DFT results

gas-phase reaction HCN → CN + H
functional: r2SCAN+rVV10//PBE0-D3(BJ)
298 K enthalpy of reaction: 519.9 kJ/mol

hydroxylated MgO(111), with 13.1 bridging OH per nm², after adsorbing 1.1 HF per nm², reaction HF(g) → HF(surface, split or whole), 0.92 nm² cell
functional: RPBE//r2SCAN+rVV10
remark: not checked against measurements; a rebuilt layer, which a real surface needn't reach
mean differential reaction energy over the range from zero to this coverage: -1.32 eV

H-free amorphous silicon oxycarbide with 9 at.% C (Si42C10O64 model), one N2 molecule, at the bottleneck of one simulation cell, within a ring of 6 Si, 1 C and 5 O, centered 1.73 Å from the nearest atom of the unperturbed glass, shortest contact N···O 2.29 Å
functional: transition-state theory on r2SCAN+rVV10
remark: not checked against measurements; the glass is a bond-switching model; for the intact gas, which may also react with the glass; uncertain by an order of magnitude or more; a real film may be far more permeable
log10 of that cell's dilute-gas permeability in mol/(m s Pa) at 25 °C: -64.1
log10 of that cell's dilute-gas permeability in mol/(m s Pa) at 200 °C: -46.1
log10 of that cell's dilute-gas permeability in mol/(m s Pa) at 400 °C: -37.0
log10 of that cell's dilute-gas permeability in mol/(m s Pa) at 900 °C: -27.7

amorphous HfO2 with 6.7 OH per nm², butanal adsorbed, 1.19 nm² cell
functional: r2SCAN+rVV10
remark: not checked against measurements; one patch of a glass that a learned potential made
molecular adsorption energy (negative if bound): -1.22 eV

decomposition of adsorbed SiCl2I to adsorbed SiCl2 and adsorbed I on silicon-terminated TiSi(210) (indexed with b < c < a)
functional: harmonic transition-state theory on r2SCAN+rVV10//rev-vdW-DF2
remark: the same calculation in rev-vdW-DF2 missed its lab check on barriers
log10 of the forward rate constant in s⁻¹ at 200 °C: 11.8
log10 of the forward rate constant in s⁻¹ at 300 °C: 11.9
log10 of the forward rate constant in s⁻¹ at 400 °C: 12.0
log10(k_rev/s⁻¹) at 300 °C, per site at unit coverages: 11.8

0°-aligned MoS2/MoS2 bilayer (bottom layer AbA, top layer BcB), with +2% biaxial strain applied, stacking notation starts at the bottom, capitals mark anions
functional: r2SCAN+rVV10
remark: not checked against measurements
vertical separation between the closest atomic planes of neighboring layers: 3.079 Å
potential step (top vacuum minus bottom vacuum): -60.2 mV
wavenumber of the rigid-layer shear mode: 21.6 cm^-1
interlayer breathing mode of rigid layers: 36.5 cm^-1
ΔEVB at K (two highest valence bands): 64 meV
⟨φ⟩_top − ⟨φ⟩_bottom (layer averages of the electrostatic potential at the atoms): -59.3 mV

gas-phase dissociation CF3COMe → CF3CO + CH3, parent molecule: 1,1,1-trifluoroacetone
functional: PBE0-D3(BJ)//ωB97X-D3(BJ)
remark: not checked against measurements
dissociation energy at 0 K: 3.76 eV

wurtzite Al0.75Sc0.25N with Hf on 8.33% of the cation sites and C on 8.33% of the anion sites, single-domain, fully relaxed Al32Sc12Hf4C4N44 supercell, one special quasi-random structure
functional: r2SCAN+rVV10
remark: this method missed its lab check
d33 piezoelectric coefficient: 19.3 pm/V
d31 piezoelectric coefficient: -7.0 pm/V
d15 piezoelectric coefficient: -2.1 pm/V
piezoelectric strain coefficient d33,f of a laterally clamped film, along c: 11.28 pm/V

one added water molecule (whole or as two hydroxyls) in amorphous InGaZnO4 of low density (5.53 g/cm³), at a site beside a void where it rests at charge 0 as two hydroxyls, with O bonded to Zn at 1.96 Å, In at 2.22 Å, and O bonded to In at 2.23 Å, In at 2.23 Å, In at 2.57 Å, Fermi level at the conduction band minimum, against water vapour
functional: r2SCAN
remark: a learned potential made the glass; not checked against measurements, and a related check on crystals missed; without dispersion; one site in one model; includes a lasting rearrangement of the glass
charged-state formation energy (q = 0): -1.36 eV

reaction MoBr(CO)2(g) → Mo(CO)2(g) + Br(g)
functional: CCSD(T)//ωB97X-D3(BJ)
remark: not checked against measurements; a ground state's spin is unsure
dissociation energy at 0 K: 3.72 eV

single K atom on unsupported 1H-phase MoS2 monolayer with one substitutional O at an upper-face S site, in its adsorbed configuration, reached from the upper face
functional: r2SCAN+rVV10
remark: this method missed its lab check
z coordinate relative to the sheet's mid-plane: 3.53 Å

Ru (ruthenium) (space group Fm-3m), cleavage fracture on (100) planes
functional: r2SCAN
remark: this method missed its lab check; r2SCAN probably overstates the clean faces' magnetism; leaves out plastic flow and lattice trapping
lowest mode-I Griffith critical stress intensity KG among all crack-front directions: 1.77 MPa m^0.5
ideally brittle (Griffith) mode I toughness, maximised over crack front orientation: 1.81 MPa m^0.5

S substituting for one Mo atom at a depth of 2.4 Å in Si-terminated Mo3Si(110)
functional: rev-vdW-DF2
height of the sulfur atom over the uppermost atoms of the pristine surface: -2.14 Å
S off-centering distance: 0.63 Å
d_min(S–Mo): 2.35 Å
d_min(S–Si): 2.39 Å
net Bader charge of S: -0.97 e
largest shift in a host atom's position: 0.25 Å

a 4-layer stack of WSe2 in AbA BcB AbA BcB stacking, sites lettered from the bottom, anions in capitals
functional: rev-vdW-DF2 with spin-orbit coupling
remark: not checked against measurements
contribution of layer 1 from the bottom to the conduction band minimum: 16 %
contribution of layer 2 from the bottom to the conduction band minimum: 29 %
contribution of layer 3 from the bottom to the conduction band minimum: 41 %
contribution of layer 4 from the bottom to the conduction band minimum: 14 %

amorphous Si3N4 with 4.3 NH2 and 4.3 NH per nm², TaCl5 adsorbed, 1.16 nm² cell
functional: transition-state theory on rev-vdW-DF2//r2SCAN+rVV10
remark: not checked against measurements; includes a surface proton's move; one patch of a glass that a learned potential made; the slab has a lower form
Arrhenius desorption activation energy of the intact molecule at 250 °C: 1.70 eV
log10 k_des (k_des in s⁻¹) for desorption of the intact molecule at 150 °C: -1.9
log10 k_des (k_des in s⁻¹) for desorption of the intact molecule at 250 °C: 2.0
log10 k_des (k_des in s⁻¹) for desorption of the intact molecule at 350 °C: 4.6
log10 k_des (k_des in s⁻¹) for desorption of the intact molecule at 450 °C: 6.5

the reaction COH* → CO* + H* on Rh(211)
functional: RPBE//rev-vdW-DF2
activation energy from the adsorbed reactant: 0.45 eV